HSE06 ΔSCF on r²SCAN+rVV10 geometries gives an O atom (in C3H11HfO6Ti; bonded to C, Ti and Hf) of the adsorbed product of the step Hf-O-H* + Ti(OMe)4 → Hf-O-Ti(OMe)3* + MeOH (earlier: HfCl4 binds at O-H and loses Cl as HCl, then H2O replaces the grafted group's Cl with OH, releasing HCl (three times)) on α-cristobalite SiO2(101) with 4.9 single silanols per nm² (coverage 0.61 per nm²) (remark: not checked against measurements; the product may have lower forms) a core-level O 1s binding-energy shift (relative to O bonded to C and Ti in gaseous Ti(OMe)4) of 1.21 eV.

rev-vdW-DF2//r²SCAN+rVV10 gives the reaction O(surface) + 1/2 S2(g) → S(surface) + 1/2 O2(g) on initially bare amorphous-phase InGaZnO4 with 6.0 × 10¹⁴ S atoms/cm² incorporated in place of O (in-plane supercell area: 1.16 nm2) (remark: not checked against measurements; a rebuilt layer, which a real surface needn't reach; one patch of a glass that a learned potential made) an average ΔE of reaction over the coverage range from zero to the present coverage of 0.63 eV.